Calculated properties

Within rev-vdW-DF2, freestanding monolayer h-BN with In substituted at the N site (remark: a lower bound, as the guest's own compounds aren't counted; not checked against measurements) is found to have a formation energy when neutral (B-rich, with In from solid In) of 5.71 eV and a formation energy when neutral (N-rich, with In from solid In) of 8.26 eV.